DFT results

rhombohedral BaMg₂As₂O₈ (R3̄), P = 3 GPa by DFT (r2SCAN) (remark: without LO-TO splitting) => highest-frequency Γ mode without LO–TO splitting 920 cm^-1
cubic ordered In₀.₇₅Ga₀.₂₅ (Pm3̄m) by DFT-PBEsol (remark: without LO-TO splitting) => highest-frequency Γ mode without LO–TO splitting 123 cm^-1
TiO2 (Pna21) by PET-MAD-S 1.6 (machine-learned potential) (remark: without LO-TO splitting) => highest-frequency Γ mode without LO–TO splitting 934 cm^-1; vs experiment: TiO2 (rutile, P42/mnm): highest zone-centre phonon 826 cm⁻¹ (Raman-active B2g mode)
orthorhombic BaSrMgP₂ (Cmc2₁) by PBE0 (remark: without LO-TO splitting) => highest-frequency Γ mode without LO–TO splitting 309 cm^-1
orthorhombic Cu₂In (Cmcm), P = 4 GPa by DFT-PBEsol (remark: without LO-TO splitting) => highest-frequency Γ mode without LO–TO splitting 230 cm^-1
tetragonal RuPt (P4/mmm), shear strain of +3.6% between the [100] and [001] directions by DFT (LDA) (remark: without LO-TO splitting) => highest-frequency Γ mode without LO–TO splitting 225 cm^-1
SnAs3 (Pmm2) by DFT-PBEsol (remark: without LO-TO splitting) => highest-frequency Γ mode without LO–TO splitting 189 cm^-1
monoclinic ordered InTe₀.₅Se₀.₅ (Cm), +3% [010] uniaxial strain by HSE06+D3 (remark: without LO-TO splitting) => highest-frequency Γ mode without LO–TO splitting 211 cm^-1